At the transition-state theory on rev-vdW-DF2//r2SCAN+rVV10 level, MoCl5 adsorbed on pristine Ta(110) (1.23 nm² periodic slab model) (remark: this method missed its lab check on desorption; a lower, reacted state exists) shows an Arrhenius activation energy for molecular desorption (250 °C) of 7.66 eV, a log10[k$_{des}$,mol (s⁻¹)] at 150 °C of -72.3, a log10[k$_{des}$,mol (s⁻¹)] at 250 °C of -54.9, a log10[k$_{des}$,mol (s⁻¹)] at 350 °C of -43.1 and a log10[k$_{des}$,mol (s⁻¹)] at 450 °C of -34.5.

According to transition-state theory on rev-vdW-DF2//r2SCAN+rVV10, MoO2Cl2 adsorbed on a full inhibitor layer of acetic acid (bound by AcOH → C2H3O2* + ½ H2; 6.8 per nm²) on pristine Co(0001) (1.47 nm² periodic slab model) (remark: not checked against measurements; the adsorbed precursor is ionized, so this holds only at about one per cell; with estimated vibrations) has an Arrhenius activation energy for molecular desorption (400 °C) of 0.46 eV, a log10[k$_{des}$,mol (s⁻¹)] at 250 °C of 12.0 and a log10[k$_{des}$,mol (s⁻¹)] at 400 °C of 13.0.

According to transition-state theory on optB88-vdW//r2SCAN+rVV10, tetrakis(dimethylamido)hafnium adsorbed on a full inhibitor layer of HCOOH (bound by HCOOH + NH2* → CHO2* + NH3; 4.3 per nm²) on amorphous Si$_{3}$N$_{4}$ surface with 4.3 NH$_{2}$ nm⁻² and 4.3 NH nm⁻² (1.16 nm² periodic slab model) (remark: not checked against measurements; one patch of a glass that a learned potential made; the slab has a lower form; with estimated vibrations) has an Arrhenius activation energy for molecular desorption (250 °C) of 1.19 eV, a log10[k$_{des}$,mol (s⁻¹)] at 150 °C of 7.3, a log10[k$_{des}$,mol (s⁻¹)] at 250 °C of 10.0 and a log10[k$_{des}$,mol (s⁻¹)] at 350 °C of 11.8.

At the transition-state theory on optB88-vdW//r2SCAN+rVV10 level, bis(ethylbenzene)molybdenum adsorbed on a full inhibitor layer of butylphosphonic acid (bound by BuPO3H2 + OH* → PC4H10O3* + H2O; 3.4 per nm²), less one molecule per cell, on amorphous SiO2 with 4.1 OH per nm² (1.45 nm² cell) (remark: not checked against measurements; a better pose may have been missed; one patch of a glass that a learned potential made; the slab has a lower form; with estimated vibrations) shows an Arrhenius activation energy for molecular desorption (250 °C) of 1.20 eV, a log10[k$_{des}$,mol (s⁻¹)] at 150 °C of 4.1, a log10[k$_{des}$,mol (s⁻¹)] at 250 °C of 6.8 and a log10[k$_{des}$,mol (s⁻¹)] at 350 °C of 8.7.

According to transition-state theory on rev-vdW-DF2//r2SCAN+rVV10, MoO2Br2 adsorbed on pristine Pt(111) (1.07 nm² periodic slab model) (remark: this method missed its lab check on desorption; its electronic state is in doubt; the adsorbed molecule has a nearly broken bond) has an Arrhenius activation energy for molecular desorption (250 °C) of 1.48 eV, a log10[k$_{des}$,mol (s⁻¹)] at 150 °C of 0.0, a log10[k$_{des}$,mol (s⁻¹)] at 250 °C of 3.4, a log10[k$_{des}$,mol (s⁻¹)] at 350 °C of 5.7 and a log10[k$_{des}$,mol (s⁻¹)] at 450 °C of 7.3.

At the transition-state theory on HSE06-D3(BJ)//r2SCAN+rVV10 level, bis(tert-butylimido)bis(dimethylamido)molybdenum adsorbed on AlN(0001), with NH2 on three in four of the top Al atoms and NH3 on the rest (1.00 nm² cell) (remark: not checked against measurements; crowded by its periodic images; the polar slab has an unscreened field) shows an Arrhenius activation energy for molecular desorption (250 °C) of 0.93 eV, a log10[k$_{des}$,mol (s⁻¹)] at 150 °C of 7.8, a log10[k$_{des}$,mol (s⁻¹)] at 250 °C of 10.0, a log10[k$_{des}$,mol (s⁻¹)] at 350 °C of 11.4 and a log10[k$_{des}$,mol (s⁻¹)] at 450 °C of 12.4.

At the transition-state theory on r2SCAN+rVV10 level, trimethylaluminium adsorbed on a full inhibitor layer of bis(dimethylamino)dimethylsilane (bound by SiMe2(NMe2)2 + H* → SiC4H12N* + C2H7N; 1.8 per nm²), less one molecule per cell, on amorphous Al$_{2}$O$_{3}$ with 7.2 OH per 100 Å² of surface (1.11 nm² periodic slab model) (remark: not checked against measurements; one patch of a glass that a learned potential made; the slab has a lower form; with estimated vibrations) shows an Arrhenius activation energy for molecular desorption (250 °C) of 1.77 eV, a log10 of the attempt frequency for molecular desorption in s⁻¹ at 250 °C of 19.5, a log10[k$_{des}$,mol (s⁻¹)] at 150 °C of -1.6, a log10[k$_{des}$,mol (s⁻¹)] at 250 °C of 2.5 and a log10[k$_{des}$,mol (s⁻¹)] at 350 °C of 5.2.

At the transition-state theory on rev-vdW-DF2//r2SCAN+rVV10 level, tetrakis(dimethylamido)hafnium adsorbed on a full inhibitor layer of acetylacetone (enol) (bound by Hacac + OH* → C5H7O2* + H2O; 2.0 per nm²), less one molecule per cell, on amorphous TiO$_{2}$ with 4.1 OH per 100 Å² of surface (1.46 nm² periodic slab model) (remark: not checked against measurements; one patch of a glass that a learned potential made; with estimated vibrations) shows an Arrhenius activation energy for molecular desorption (250 °C) of 1.41 eV, a log10[k$_{des}$,mol (s⁻¹)] at 150 °C of 7.1, a log10[k$_{des}$,mol (s⁻¹)] at 250 °C of 10.4 and a log10[k$_{des}$,mol (s⁻¹)] at 350 °C of 12.5.

At the transition-state theory on rev-vdW-DF2//r2SCAN+rVV10 level, HfCl4 adsorbed on a full inhibitor layer of CF3COOH (bound by CF3COOH → C2OF3* + O* + ½ H2; 3.4 per nm²), less one molecule per cell, on bare W(110) (1.48 nm² cell) (remark: not checked against measurements; with estimated vibrations) shows an Arrhenius activation energy for molecular desorption (250 °C) of 1.08 eV, a log10[k$_{des}$,mol (s⁻¹)] at 150 °C of 5.4, a log10[k$_{des}$,mol (s⁻¹)] at 250 °C of 7.9 and a log10[k$_{des}$,mol (s⁻¹)] at 350 °C of 9.6.

At the transition-state theory on optB88-vdW//r2SCAN+rVV10 level, HfCl4 adsorbed on a full inhibitor layer of 1,3-dimethylimidazol-2-ylidene (bound by IMe → C5H7N2* + ½ H2; 3.8 per nm²) on pristine Ru(0001) (1.57 nm² periodic slab model) (remark: not checked against measurements; with estimated vibrations) shows an Arrhenius activation energy for molecular desorption (250 °C) of 0.52 eV, a log10[k$_{des}$,mol (s⁻¹)] at 150 °C of 10.3, a log10[k$_{des}$,mol (s⁻¹)] at 250 °C of 11.5 and a log10[k$_{des}$,mol (s⁻¹)] at 350 °C of 12.3.

According to transition-state theory on optB88-vdW//r2SCAN+rVV10, bis(ethylcyclopentadienyl)ruthenium adsorbed on a full inhibitor layer of ethanol (bound by EtOH → C2H5O* + ½ H2; 5.9 per nm²) on pristine Mo(110) (1.54 nm² periodic slab model) (remark: not checked against measurements; with estimated vibrations) has an Arrhenius activation energy for molecular desorption (250 °C) of 0.72 eV, a log10[k$_{des}$,mol (s⁻¹)] at 150 °C of 9.6, a log10[k$_{des}$,mol (s⁻¹)] at 250 °C of 11.3 and a log10[k$_{des}$,mol (s⁻¹)] at 350 °C of 12.4.

According to transition-state theory on r2SCAN+rVV10, HfCl4 adsorbed on a full inhibitor layer of hexanethiol (bound by HexSH → C6H13S* + ½ H2; 6.1 per nm²), less one molecule per cell, on pristine Cu(111) (1.48 nm² periodic slab model) (remark: not checked against measurements; with estimated vibrations) has an Arrhenius activation energy for molecular desorption (250 °C) of 0.38 eV, a log10 of the attempt frequency for molecular desorption in s⁻¹ at 250 °C of 16.5, a log10[k$_{des}$,mol (s⁻¹)] at 150 °C of 12.0 and a log10[k$_{des}$,mol (s⁻¹)] at 250 °C of 12.9.

According to transition-state theory on rev-vdW-DF2//r2SCAN+rVV10, bis(cyclopentadienyl)dimethylhafnium adsorbed on Cu$_{2}$O(100) slab with 5.6 bridge-bonded OH per nm² (native Cu oxide model) (1.43 nm² periodic slab model) (remark: not checked against measurements) has an Arrhenius activation energy for molecular desorption (250 °C) of 0.65 eV, a log10[k$_{des}$,mol (s⁻¹)] at 150 °C of 9.8, a log10[k$_{des}$,mol (s⁻¹)] at 250 °C of 11.3, a log10[k$_{des}$,mol (s⁻¹)] at 350 °C of 12.2 and a log10[k$_{des}$,mol (s⁻¹)] at 450 °C of 12.9.

At the transition-state theory on HSE06-D3(BJ)//r2SCAN+rVV10 level, (1-ethyl-1,4-cyclohexadiene)(ethylbenzene)ruthenium adsorbed on amorphous HfO$_{2}$ with 6.7 OH per 100 Å² of surface (1.19 nm² periodic slab model) (remark: not checked against measurements; crowded by its periodic images; one patch of a glass that a learned potential made) shows an Arrhenius activation energy for molecular desorption (250 °C) of 1.52 eV, a log10[k$_{des}$,mol (s⁻¹)] at 150 °C of 0.7, a log10[k$_{des}$,mol (s⁻¹)] at 250 °C of 4.2, a log10[k$_{des}$,mol (s⁻¹)] at 350 °C of 6.5 and a log10[k$_{des}$,mol (s⁻¹)] at 450 °C of 8.2.

At the transition-state theory on HSE06-D3(BJ)//r2SCAN+rVV10 level, H2O adsorbed on a full inhibitor layer of (dimethylamino)trimethylsilane (bound by SiMe3(NMe2) + H* → SiC3H9* + C2H7N; 3.0 per nm²) on hydroxylated monoclinic ZrO$_{2}$($\bar{1}$11) facet bearing 4.5 bridging OH groups per square nanometer (1.33 nm² periodic slab model) (remark: r2SCAN+rVV10 missed its lab check on layers' densities and losses) shows an Arrhenius activation energy for molecular desorption (250 °C) of 0.65 eV, a log10[k$_{des}$,mol (s⁻¹)] at 150 °C of 8.9, a log10[k$_{des}$,mol (s⁻¹)] at 250 °C of 10.4, a log10[k$_{des}$,mol (s⁻¹)] at 350 °C of 11.4 and a log10[k$_{des}$,mol (s⁻¹)] at 450 °C of 12.1.

According to transition-state theory on rev-vdW-DF2//r2SCAN+rVV10, RuO4 adsorbed on a full inhibitor layer of pyridine (bound by pyridine → C5H4N* + ½ H2; 4.5 per nm²) on bare TiN(100) (1.78 nm² cell) (remark: not checked against measurements; its electronic state is in doubt; the adsorbed precursor is ionized, so this holds only at about one per cell; with estimated vibrations) has an Arrhenius activation energy for molecular desorption (250 °C) of 1.25 eV, a log10[k$_{des}$,mol (s⁻¹)] at 150 °C of 0.4, a log10[k$_{des}$,mol (s⁻¹)] at 250 °C of 3.3 and a log10[k$_{des}$,mol (s⁻¹)] at 350 °C of 5.2.

At the transition-state theory on ωB97M-V//r2SCAN+rVV10 level, butanethiol adsorbed on (3 OH + 1 H$_{2}$O) per 4 top Ga atoms on GaN(0001) (1.05 nm² periodic slab model) (remark: not checked against measurements; the polar slab has an unscreened field; the slab has a lower form) shows an Arrhenius activation energy for molecular desorption (250 °C) of 0.50 eV, a log10[k$_{des}$,mol (s⁻¹)] at 150 °C of 11.4 and a log10[k$_{des}$,mol (s⁻¹)] at 250 °C of 12.5.

According to transition-state theory on HSE06-D3(BJ)//r2SCAN+rVV10, SiH4 adsorbed on chlorine-passivated Si$_{0.5}$Ge$_{0.5}$(100)-(2×1) surface with a single Cl on every dimer atom (1.22 nm² periodic slab model) (remark: not checked against measurements; one random arrangement of the alloy) has an Arrhenius activation energy for molecular desorption (250 °C) of 0.07 eV, a log10[k$_{des}$,mol (s⁻¹)] at 150 °C of 12.2, a log10[k$_{des}$,mol (s⁻¹)] at 250 °C of 12.4, a log10[k$_{des}$,mol (s⁻¹)] at 350 °C of 12.4 and a log10[k$_{des}$,mol (s⁻¹)] at 450 °C of 12.5.